Formula & Space group & Case & Theory & Remark & ΔE_sub [eV] \\
\hline
wurtz-stannite Ag2CdGeS4 & - & substitutional Sn impurity at the Ge site, sublattice concentration 1/4 & HSE & - & -0.01 \\
Bi2 O1 S2 & Ibam & substitutional Mg impurity at the Bi site, sublattice concentration 1/12 & GGA-PBEsol & - & -1.12 \\
Ca2 Pd1 Pt3 Si4 & C222 & substitutional Ge impurity at the Si site (site 2 of 3), sublattice concentration 1/12 & PET-OMat-S (machine-learned potential) & - & 0.42 \\
As5 Ge1 Sc8 & I-4 & substitutional Nb impurity at the Sc site (site 2 of 2), sublattice concentration 1/16 & r²SCAN+SOC & doubtful: it includes the strain energy of another functional's geometry & 1.23 \\
Au1 Ca2 Cu3 Ge4 & P-4m2 & substitutional In impurity at the Au site, sublattice concentration 1/4 & r²SCAN & doubtful & 0.41 \\
beta-silver gallium oxide & - & substitutional Al impurity at the Ga site, sublattice concentration 1/8 & GGA-PBEsol & - & -2.81 \\
Ge1 Si5 W3 & Fmm2 & substitutional Bi impurity at the Si site (next to 1 Ge, 4 Si and 5 W), sublattice concentration 1/15 & rMS-RPBEl & doubtful: it includes the strain energy of another functional's geometry & 4.14 \\
wurtzite-stannite copper zinc silicon sulfide & - & substitutional Ga impurity at the Zn site, sublattice concentration 1/4 & GGA-PBEsol & - & 1.40 \\
ScNiAl & P31m & Ga substituting for Al, 1 in 9 & GGA-PBEsol & - & -0.15 \\
Sr3V2O8 & R-3m & Na substituting for V, 1 in 4 & r²SCAN+rVV10 & doubtful: the cell's symmetry or starting geometry may have kept it from a lower structure & 12.95 \\
As1 S2 Sb2 & C2/m & substitutional Ru impurity at the Sb site (3-fold site), sublattice concentration 1/12 & rVV10 & - & 1.69 \\
double perovskite MgLa2GeO6 & - & substitutional Sn impurity at the Mg site, sublattice concentration 1/4 & DFT-LDA & doubtful: it includes the strain energy of another functional's geometry & 6.38 \\